DFT results

Within r²SCAN ΔSCF, the oxygen vacancy next to nitrogen substituting for oxygen ($\mathrm{V_{O}}$–$\mathrm{N_{O}}$) in corundum (Al$_2$O$_3$) (charge +3, atom: Al with 3 O at 1.75 to 1.76 Å and 1 N at 1.80 Å, 1.8 Å from the defect) (remark: such values missed their lab check, which had only other elements) is found to have an Al 2p binding energy shift with respect to the pristine bulk of 0.73 eV, an initial-state Al 2p binding-energy shift with respect to the pristine crystal of 0.71 eV and a final-state term of the Al 2p CLS (referenced to the defect-free bulk) of 0.02 eV.
An Al atom (bonded to 4 O at 1.76 to 1.83 Å; 3.3 Å from the defect's centre; 3.8 Å into the amorphous Al2O3 from the interface) at interstitial H (charge +1; 1.5 Å into the amorphous Al2O3 from the interface) in a stack of orthorhombic Hf$_{0.5}$Zr$_{0.5}$O$_2$(100)/amorphous Al$_2$O$_3$ stack was studied in r²SCAN ΔSCF on HSE06 geometries (remark: atoms' shifts narrowly missed their lab check; one small model of the interface; the alloy is an ordered stand-in; the frozen core made Al's shifts 12% off in test molecules), where its defect-induced shift in the Al 2p binding energy of the same atom equals 0.22 eV.